Computed values

Compound & Symmetry & Case & Theory & Density of states within about 0.2 eV of the Fermi level [states/eV per atom] \\
\hline
RhPt2Ni2Al5 & P4/mmm & (110) surface, 4.2 Å film & r²SCAN & 0.557 \\
Ni3Si4 & C2/m, No. 12 & - & r²SCAN & 0.316 \\
(100)-oriented HfRu2Si2 surface & I4/mmm, No. 139 & 6.1 Å thick & r²SCAN & 0.564 \\
Sc3PTe & P2_1/m, No. 11 & - & r²SCAN & 0.782 \\